Calculated properties

| Compound | Space group | Functional | Result |
|---|---|---|---|
| lizardite-type Co3Si2O5(OH)4 | P31m, trigonal | r2SCAN+U+rVV10 | Co 3d PDOS per atom integrated over occupied states 7.2; centroid of the occupied Co 3d PDOS (E_VBM = 0) -2.31 eV; H 1s PDOS per atom integrated over occupied states 0.3; centroid of the occupied H 1s PDOS (E_VBM = 0) -7.10 eV; Si 3p PDOS per atom integrated over occupied states 0.9; centroid of the occupied Si 3p PDOS (E_VBM = 0) -6.80 eV |
| intermetallic HoCr2Al20 | Fd-3m, cubic | r2SCAN meta-GGA | Ho 5d PDOS per atom integrated over occupied states 2.6; EF-referenced center of mass of the occupied Ho 5d partial DOS -3.06 eV; Cr 3d PDOS per atom integrated over occupied states 5.6; EF-referenced center of mass of the occupied Cr 3d partial DOS -2.26 eV; Al 3p PDOS per atom integrated over occupied states 2.1; EF-referenced center of mass of the occupied Al 3p partial DOS -4.44 eV |
| La2CuO4 | Cmce | r2SCAN+U | La 5d PDOS per atom integrated over occupied states 1.2; centroid of the occupied La 5d PDOS (E_VBM = 0) -2.82 eV; La 4f PDOS per atom integrated over occupied states 0.2; centroid of the occupied La 4f PDOS (E_VBM = 0) -1.97 eV; Cu 3d PDOS per atom integrated over occupied states 9.2; centroid of the occupied Cu 3d PDOS (E_VBM = 0) -3.49 eV |
| RbKAg2Br4 (rubidium potassium silver bromide) | I222, orthorhombic | r2SCAN+rVV10 | Br 4p PDOS per atom integrated over occupied states 5.6; centroid of the occupied Br 4p PDOS (E_VBM = 0) -2.43 eV |
| Cu3AsS | P21/m, monoclinic | r2SCAN meta-GGA | Cu 3d PDOS per atom integrated over occupied states 9.7; EF-referenced center of mass of the occupied Cu 3d partial DOS -3.00 eV; As 4s PDOS per atom integrated over occupied states 1.7; EF-referenced center of mass of the occupied As 4s partial DOS -11.62 eV; As 4p PDOS per atom integrated over occupied states 4.1; EF-referenced center of mass of the occupied As 4p partial DOS -3.85 eV |
| Tl3MgNi2F9 (thallium magnesium nickel fluoride) | P-3m1, trigonal | r2SCAN+U | F 2p PDOS per atom integrated over occupied states 5.7; centroid of the occupied F 2p PDOS (E_VBM = 0) -3.44 eV |
| TmNi2Ge2 (thulium nickel germanide) | I4/mmm, tetragonal | r2SCAN meta-GGA | Tm 5d PDOS per atom integrated over occupied states 2.2; EF-referenced center of mass of the occupied Tm 5d partial DOS -2.99 eV; Ni 3d PDOS per atom integrated over occupied states 8.9; EF-referenced center of mass of the occupied Ni 3d partial DOS -2.14 eV; Ge 4s PDOS per atom integrated over occupied states 1.4; EF-referenced center of mass of the occupied Ge 4s partial DOS -9.53 eV |
| intermetallic Y4PdCu3 | Pmm2, orthorhombic | r2SCAN meta-GGA | Y 4d PDOS per atom integrated over occupied states 2.1; EF-referenced center of mass of the occupied Y 4d partial DOS -1.97 eV; Pd 4d PDOS per atom integrated over occupied states 9.3; EF-referenced center of mass of the occupied Pd 4d partial DOS -3.63 eV; Cu 3d PDOS per atom integrated over occupied states 9.7; EF-referenced center of mass of the occupied Cu 3d partial DOS -3.36 eV |
| intermetallic V3Fe3Al2 | R3m, rhombohedral | r2SCAN meta-GGA | V 3d PDOS per atom integrated over occupied states 3.9; EF-referenced center of mass of the occupied V 3d partial DOS -2.12 eV; Fe 3d PDOS per atom integrated over occupied states 7.0; EF-referenced center of mass of the occupied Fe 3d partial DOS -1.92 eV; Al 3p PDOS per atom integrated over occupied states 2.6; EF-referenced center of mass of the occupied Al 3p partial DOS -3.34 eV |
| Tl3Au2Br7 | I4/mmm | r2SCAN+rVV10 | Tl 6s PDOS per atom integrated over occupied states 2.0; EF-referenced center of mass of the occupied Tl 6s partial DOS -4.62 eV; Tl 6p PDOS per atom integrated over occupied states 0.7; Au 5d PDOS per atom integrated over occupied states 9.5; EF-referenced center of mass of the occupied Au 5d partial DOS -4.00 eV; Br 4p PDOS per atom integrated over occupied states 5.3 |
| Sc2Rh5Ga | Pbam | r2SCAN meta-GGA | Sc 3d PDOS per atom integrated over occupied states 1.8; EF-referenced center of mass of the occupied Sc 3d partial DOS -2.47 eV; Rh 4d PDOS per atom integrated over occupied states 8.3; EF-referenced center of mass of the occupied Rh 4d partial DOS -2.37 eV; Ga 4s PDOS per atom integrated over occupied states 1.1; EF-referenced center of mass of the occupied Ga 4s partial DOS -7.12 eV |
| PaH3F9 | Cc | r2SCAN+rVV10 | Pa 6d PDOS per atom integrated over occupied states 1.2; centroid of the occupied Pa 6d PDOS (E_VBM = 0) -2.62 eV; Pa 5f PDOS per atom integrated over occupied states 1.3; centroid of the occupied Pa 5f PDOS (E_VBM = 0) -1.59 eV; H 1s PDOS per atom integrated over occupied states 0.3; centroid of the occupied H 1s PDOS (E_VBM = 0) -5.70 eV |
| SmCrGe3 (samarium chromium germanide) | P63/mmc, hexagonal | r2SCAN meta-GGA | Ge 4p PDOS per atom integrated over occupied states 2.8; EF-referenced center of mass of the occupied Ge 4p partial DOS -3.76 eV |
| CoCr2Se3S | Cm, monoclinic | r2SCAN meta-GGA | S 3p PDOS per atom integrated over occupied states 4.7; centroid of the occupied S 3p PDOS (E_VBM = 0) -3.69 eV |
| h-ditungsten trinitride | - | r2SCAN+rVV10 | W 5d PDOS per atom integrated over occupied states 3.9; EF-referenced center of mass of the occupied W 5d partial DOS -4.44 eV; N 2p PDOS per atom integrated over occupied states 3.9; EF-referenced center of mass of the occupied N 2p partial DOS -4.57 eV |
| Fr2La6N2Te7 | C2/m, monoclinic | r2SCAN+rVV10 | Te 5s PDOS per atom integrated over occupied states 1.7; centroid of the occupied Te 5s PDOS (E_VBM = 0) -9.71 eV; Te 5p PDOS per atom integrated over occupied states 4.7; centroid of the occupied Te 5p PDOS (E_VBM = 0) -1.26 eV |
| KPbPS4 | P21/m | r2SCAN+rVV10 | S 3p PDOS per atom integrated over occupied states 4.7; centroid of the occupied S 3p PDOS (E_VBM = 0) -2.03 eV |
| Pt4Zn7Ga | P-1 | r2SCAN meta-GGA | Ga 4p PDOS per atom integrated over occupied states 2.9; EF-referenced center of mass of the occupied Ga 4p partial DOS -4.22 eV |
| InSbS4 | P2/m | r2SCAN+rVV10 | S 3p PDOS per atom integrated over occupied states 4.5; centroid of the occupied S 3p PDOS (E_VBM = 0) -2.27 eV |
| intermetallic FeNiPt4 | Cmmm, orthorhombic | r2SCAN meta-GGA | Fe 3d PDOS per atom integrated over occupied states 6.4; EF-referenced center of mass of the occupied Fe 3d partial DOS -4.06 eV; Ni 3d PDOS per atom integrated over occupied states 8.7; EF-referenced center of mass of the occupied Ni 3d partial DOS -2.34 eV; Pt 5d PDOS per atom integrated over occupied states 9.0; EF-referenced center of mass of the occupied Pt 5d partial DOS -3.57 eV |
| Ti2CoIrAs2 (titanium cobalt iridium arsenide) | Pm, monoclinic | r2SCAN meta-GGA | As 4s PDOS per atom integrated over occupied states 1.6; centroid of the occupied As 4s PDOS (E_VBM = 0) -11.92 eV; As 4p PDOS per atom integrated over occupied states 3.8; centroid of the occupied As 4p PDOS (E_VBM = 0) -4.14 eV |
| La2YRh4Sb3 (lanthanum yttrium rhodium antimonide) | P-4m2, tetragonal | r2SCAN meta-GGA | La 5d PDOS per atom integrated over occupied states 2.1; EF-referenced center of mass of the occupied La 5d partial DOS -2.37 eV; La 4f PDOS per atom integrated over occupied states 0.2; EF-referenced center of mass of the occupied La 4f partial DOS -1.81 eV; Y 4d PDOS per atom integrated over occupied states 2.1; EF-referenced center of mass of the occupied Y 4d partial DOS -2.62 eV |
| Ti5Ge2Bi | I4/mcm, tetragonal | r2SCAN meta-GGA | Bi 6s PDOS per atom integrated over occupied states 1.6; EF-referenced center of mass of the occupied Bi 6s partial DOS -11.95 eV; Bi 6p PDOS per atom integrated over occupied states 3.7; EF-referenced center of mass of the occupied Bi 6p partial DOS -3.61 eV |
| CeMn2Ge2 (cerium manganese germanide) | I4/mmm, tetragonal | r2SCAN meta-GGA | Ce 5d PDOS per atom integrated over occupied states 2.3; EF-referenced center of mass of the occupied Ce 5d partial DOS -2.64 eV; Ce 4f PDOS per atom integrated over occupied states 1.2; EF-referenced center of mass of the occupied Ce 4f partial DOS -0.33 eV; Mn 3d PDOS per atom integrated over occupied states 5.6; EF-referenced center of mass of the occupied Mn 3d partial DOS -3.09 eV |